DFT results

Crystal & Space group & Case & Theory & Result \\
\hline
CuPt-ordered In$_{0.5}$Ga$_{0.5}$Sb(11$\bar{2}$0) surface & - & t$_{film}$ = 8.9 Å & r²SCAN & EA 3.92 eV \\
tetragonal FeSrBa$_2$O$_6$(100) surface & I4/m & t$_{film}$ = 5.9 Å & GGA-PBEsol & EA 3.90 eV \\
tetragonal FeMnS$_2$ & P$\bar{4}$m2 & - & r²SCAN+D3(BJ) & D(E) averaged from about 0.2 eV below to about 0.2 eV above E$_F$ 0.891 states/eV per atom; average v$_F$ 2.885 10⁵ m/s; spin polarisation near the Fermi level -8.73 %; largest local magnetic moment (spin contribution) 3.609 Bohr magnetons \\
monoclinic TaTiO$_4$(001) surface & P2/c & t$_{film}$ = 7.5 Å & r²SCAN+rVV10 & work function 3.83 eV \\